DFT results

monoclinic PtNb2Se6 (C2/m), point defect V(Se)^{0} (site 3 of 3), 27-atom cell by DFT-r2SCAN -> electronic DOS in a window of about ±0.4 eV centered on the Fermi energy 0.302 states/eV per atom
Ag2Co2TeO6 (C2/m) by DFT-HSE06 -> computed energy band gap 2.1 eV